compound  space group  case  method  remark  result
LaIrAl2  Cmcm  (001) surface, 11.0 Å film  DFT-PBEsol  -  theoretical band gap 0.0 eV
(010) Al2 In3 N2 P3 surface  Imm2, no. 44  slab thickness = 5.8 Å  PET-OMAD-S (machine-learned potential)  -  surface energy 1.0 J/m²
Ag3 Ti1 Zn12  P4/mmm, no. 123  -  DFT-HSE06  -  density of states within about 0.4 eV of the Fermi level 0.246 states/eV per atom
AgNiO2  C2/c  (001) surface, 5.0 Å film  DFT (LDA)  doubtful: it includes the strain energy of another functional's geometry  surface energy 1.0 J/m²
Ag3AuHg4S4  P-1  -  DFT-PBEsol  doubtful: it relaxed to a cell whose proportions differ from the given one's by over 8%  mean electronic relative permittivity 11.24; long-wavelength refractive index (mean over directions) 3.352
NbMnRuAl  F-43m  -  DFT-PBEsol  -  lattice constant a 6.036 Å; density 8.332 g/cm³; mean distance to the nearest neighbour 2.614 Å; mean distance from Al to its 8 nearest neighbours 2.614 Å
Al1 La1 S3  R-3c, no. 167  -  B3LYP  -  theoretical band gap 2.6 eV
Fe4 Ta1 Zn1  F-43m, no. 216  Sc replacing Ta, 1-in-4 replacement  DFT (LDA)  -  density of states within about 0.4 eV of the Fermi level 0.883 states/eV per atom; spin polarisation near the Fermi level -8.00 %; net spin moment of the cell 20.42 μB; largest spin moment on one atom 1.410 μB
In1 Pd2 Sb1  P-6m2, no. 187  -  HSEsol  -  density of states within about 0.4 eV of the Fermi level 0.388 states/eV per atom
Sn3PtS7Te  R3m  Al substituting for Sn, 1 in 6  DFT-r2SCAN  -  lattice constant a 7.532 Å; lattice constant c 17.46 Å; mean distance from the doped site to its 6 nearest neighbours 2.514 Å; change in volume per atom -3.186 %
C2 N1 Ti6  P4₂/mnm, no. 136  -  DFT-PBEsol  without LO-TO splitting  top optical phonon 702 cm⁻¹
(11-20) B4 Ti1 Zr1 surface  P6/mmm, no. 191  slab thickness = 6.2 Å  r²SCAN+D3(BJ)  -  work function 4.2 eV
Hf2AlSi2  Immm  (100) surface, 7.7 Å film  DFT (LDA)  -  work function 4.5 eV
Mo2 Pt12 W1  I4/m, no. 87  -  EAM (force field)  -  elastic Debye temperature 205.8 K
Cd7 S6 Se1  R3m, no. 160  neutral interstitial H atom, relative to the pure elements, supercell of 42 atoms  DFT-r2SCAN  -  defect formation energy 1.9 eV
Bi2 Ge1 Te4  R-3m, no. 166  Re replacing Bi, 1-in-8 replacement  r²SCAN+rVV10  -  lattice constant a 4.325 Å; lattice constant c 41.24 Å; mean distance from the doped site to its 6 nearest neighbours 2.758 Å; change in volume per atom -2.191 %